Calculated properties

At the r2SCAN+rVV10 level, monoclinic Rb3TbI6 [C2] shows a density of 3.83 g/cm³ and an energy above competing phases of 52 meV/atom. According to r2SCAN meta-GGA, V3Ni [Pm-3n] has a density of 7.03 g/cm³, an energy above competing phases of -41 meV/atom, a cohesive energy of 4.84 eV/atom and a states at Fermi level of 0.96 per eV per atom.